Simulation summary

## aq. reaction forming TiF2Cl(OH) plus Ti(OH)4 from HCl plus Ti(OH)3(OTiF2(OH)), undissociated molecules at 1 mol/L in pure water, no explicit solvent
r²SCAN-D4/SMD//B3LYP-D4 results
remark: checked against only a few measurements
Gibbs free energy change for the reaction at 25 °C: -2.7 kJ/mol

## aq. reaction producing HCl + Ge(SiH3)3(OSiH3) from HOCl + Ge(SiH3)4, undissociated molecules at 1 mol/L in pure water, no explicit solvent
DLPNO-CCSD(T)/CBS//B3LYP-D4 plus ωB97M-V/SMD solvation results
remark: checked against only a few measurements
Gibbs free energy change for the reaction at 25 °C: -313.4 kJ/mol

## aq. reaction producing SiH2F(NH2) + SiH4 from HF + SiH2(NH2)(SiH3), undissociated molecules at 1 mol/L in pure water, no explicit solvent
ωB97M-V/SMD//B3LYP-D4 results
remark: checked against only a few measurements; the continuum hydrates HF too weakly
Gibbs free energy change for the reaction at 25 °C: -156.1 kJ/mol
electronic energy of reaction: -151.7 kJ/mol

## aqueous reaction Si(NH2)3(NHSi(OH)3) + H3PO4 → Si(NH2)4 + Si(OH)3(OP(O)(OH)2), undissociated molecules at 1 mol/L in pure water, no explicit solvent
LC-ωPBE-D3(BJ)/SMD//B3LYP-D4 results
remark: checked against only a few measurements
Gibbs free energy change for the reaction at 25 °C: -20.7 kJ/mol

## aq. reaction producing SiHF(CH3)2 + H2 from SiH2(CH3)2 + HF, undissociated molecules at 1 mol/L in pure water, no explicit solvent
ωB97M-V/C-PCM//B3LYP-D4 results
remark: checked against only a few measurements
Gibbs free energy change for the reaction at 25 °C: -117.6 kJ/mol

## the aqueous reaction H3PO4 + Sn(OH)3(OSnF2(OH)) → SnF2(OH)(OP(O)(OH)2) + Sn(OH)4, undissociated molecules at 1 mol/L in pure water, no explicit solvent
ωB97M-V/C-PCM//B3LYP-D4 results
remark: checked against only a few measurements
Gibbs free energy change for the reaction at 25 °C: -4.0 kJ/mol

## aq. reaction producing CH3COOH + SiF(OH)2(OCH3) from CH3C(O)OOH + SiF(OH)2(CH3), undissociated molecules at 1 mol/L in pure water, no explicit solvent
ωB97M-V/C-PCM//B3LYP-D4 results
remark: checked against only a few measurements
Gibbs free energy change for the reaction at 25 °C: -324.2 kJ/mol

## aqueous reaction CH3C(O)OOH + H12Si6 (SMILES [SiH2]1[SiH2][SiH2][SiH2][SiH2][SiH2]1) → CH3COOH + H12OSi6 (SMILES O1[SiH2][SiH2][SiH2][SiH2][SiH2][SiH2]1), undissociated molecules at 1 mol/L in pure water, no explicit solvent
DLPNO-CCSD(T)/CBS//B3LYP-D4 plus ωB97M-V/SMD solvation results
remark: checked against only a few measurements
Gibbs free energy change for the reaction at 25 °C: -484.0 kJ/mol

## aq. reaction forming SnF(OH)2(OOH) plus Sn(OH)4 from H2O2 plus Sn(OH)3(OSnF(OH)2), undissociated molecules at 1 mol/L in pure water, no explicit solvent
ωB97M-V/SMD//B3LYP-D4 results
remark: checked against only a few measurements
Gibbs free energy change for the reaction at 25 °C: 17.9 kJ/mol
electronic energy of reaction: 31.6 kJ/mol

## aq. reaction producing GeF(GeH3)3 + GeH3(OH) from HF + Ge(GeH3)3(OGeH3), undissociated molecules at 1 mol/L in pure water, no explicit solvent
ωB97M-V/SMD//B3LYP-D4 results
remark: checked against only a few measurements; the continuum hydrates HF too weakly
Gibbs free energy change for the reaction at 25 °C: -38.4 kJ/mol
electronic energy of reaction: -29.2 kJ/mol

## aq. reaction producing SiHF(ONH2)(SiH3) + SiH4 from SiHF(SiH3)2 + NH2OH, undissociated molecules at 1 mol/L in pure water, no explicit solvent
LC-ωPBE-D3(BJ)/SMD//B3LYP-D4 results
remark: checked against only a few measurements
Gibbs free energy change for the reaction at 25 °C: -86.1 kJ/mol

## aq. reaction forming ZrF2(OH)(OOH) plus Zr(OH)4 from H2O2 plus Zr(OH)3(OZrF2(OH)), undissociated molecules at 1 mol/L in pure water, no explicit solvent
LC-ωPBE-D3(BJ)/SMD//B3LYP-D4 results
remark: checked against only a few measurements
Gibbs free energy change for the reaction at 25 °C: 6.3 kJ/mol

## aq. reaction producing H2O + GeF2(OH)(OGeH3) from H2O2 + GeF2(OH)(GeH3), undissociated molecules at 1 mol/L in pure water, no explicit solvent
LC-ωPBE-D3(BJ)/SMD//B3LYP-D4 results
remark: checked against only a few measurements
Gibbs free energy change for the reaction at 25 °C: -341.2 kJ/mol

## the aqueous reaction Si(CH3)2(OSiH3)(CH2CH2CF3) + H3PO4 → Si(CH3)2(CH2CH2CF3)(OP(O)(OH)2) + SiH3(OH), undissociated molecules at 1 mol/L in pure water, no explicit solvent
LC-ωPBE-D3(BJ)/SMD//B3LYP-D4 results
remark: checked against only a few measurements
Gibbs free energy change for the reaction at 25 °C: 2.2 kJ/mol

## the aqueous reaction NH2OH + Si(OH)(GeH3)3 → Si(OH)(GeH3)2(ONH2) + GeH4, undissociated molecules at 1 mol/L in pure water, no explicit solvent
PBE0-D3(BJ)/SMD//B3LYP-D4 results
remark: checked against only a few measurements
Gibbs free energy change for the reaction at 25 °C: -57.9 kJ/mol

## formation of Sc(OH)2(NH2)(H2O) and ScCl2(OH)(H2O) from H2O and Sc(OH)2(NHScCl2(H2O))(H2O) in aqueous solution, undissociated molecules at 1 mol/L in pure water, no explicit solvent
PBE0-D3(BJ)/SMD//B3LYP-D4 results
remark: checked against only a few measurements
Gibbs free energy change for the reaction at 25 °C: -40.1 kJ/mol

## the aqueous reaction HF + SiH2(OH)(SiH3) → SiHF(OH)(SiH3) + H2, undissociated molecules at 1 mol/L in pure water, no explicit solvent
PBE0-D3(BJ)/SMD//B3LYP-D4 results
remark: checked against only a few measurements; the continuum hydrates HF too weakly
Gibbs free energy change for the reaction at 25 °C: -104.0 kJ/mol

## aq. reaction forming In(OH)2(OOH)(H2O) plus Si(OH)4 from H2O2 plus Si(OH)3(OIn(OH)2(H2O)), undissociated molecules at 1 mol/L in pure water, no explicit solvent
LC-ωPBE-D3(BJ)/SMD//B3LYP-D4 results
remark: checked against only a few measurements
Gibbs free energy change for the reaction at 25 °C: 29.1 kJ/mol

## the aqueous reaction H2O + GeH2F(SiH3) → GeH2F(OH) + SiH4, undissociated molecules at 1 mol/L in pure water, no explicit solvent
r²SCAN-D4/SMD//B3LYP-D4 results
remark: checked against only a few measurements
Gibbs free energy change for the reaction at 25 °C: -33.3 kJ/mol

## aq. reaction producing CH3COOH + SiF(OH)2(OCH2SiH3) from CH3C(O)OOH + SiF(OH)2(CH2SiH3), undissociated molecules at 1 mol/L in pure water, no explicit solvent
PBE0-D3(BJ)/SMD//B3LYP-D4 results
remark: checked against only a few measurements
Gibbs free energy change for the reaction at 25 °C: -293.4 kJ/mol

## aq. reaction producing SiF3(OSiF3) + H2O from SiF3(SiF3) + H2O2, undissociated molecules at 1 mol/L in pure water, no explicit solvent
ωB97M-V/C-PCM//B3LYP-D4 results
remark: checked against only a few measurements
Gibbs free energy change for the reaction at 25 °C: -585.2 kJ/mol

## aq. reaction producing GeH4 + GeF(OH)2(GeH3) from H2O + GeF(OH)(GeH3)2, undissociated molecules at 1 mol/L in pure water, no explicit solvent
ωB97M-V/SMD//B3LYP-D4 results
remark: checked against only a few measurements
Gibbs free energy change for the reaction at 25 °C: -24.2 kJ/mol
electronic energy of reaction: -6.3 kJ/mol

## aq. reaction producing H2O + GeF(SiH3)3 from HF + Ge(OH)(SiH3)3, undissociated molecules at 1 mol/L in pure water, no explicit solvent
DLPNO-CCSD(T)/CBS//B3LYP-D4 plus ωB97M-V/SMD solvation results
remark: checked against only a few measurements; the continuum hydrates HF too weakly
Gibbs free energy change for the reaction at 25 °C: -27.2 kJ/mol

## formation of In(OH)2(NH2)(H2O) and InCl2(OH)(H2O) from H2O and In(OH)2(NHInCl2(H2O))(H2O) in aqueous solution, undissociated molecules at 1 mol/L in pure water, no explicit solvent
ωB97M-V/SMD//B3LYP-D4 results
remark: checked against only a few measurements
Gibbs free energy change for the reaction at 25 °C: 10.1 kJ/mol
electronic energy of reaction: 38.7 kJ/mol